Calculated properties

InAl3BAs5 (Cm) / HSE06 / mean first-shell distance at the As site: 2.375 Å